First-principles data

formula & space group & system & functional & substitution energy E_sub [eV] \\
\hline
CGaTa2 MAX phase & - & substitutional bismuth impurity at the gallium site, 1 out of 8 & DFT (r2SCAN) & 2.32 \\
Cu5Sc & F-43m & substitutional tantalum impurity at the scandium site, 1 out of 4 & optPBE-vdW & 1.75 \\